Computed values

We ran PET-MAD-S 1.6 (machine-learned potential) on HfZrTi2O8 (space group P2) and found that its energy of mixing from ZrTiO4 and HfTiO4 in the P2/c structure is 0.423 meV/atom.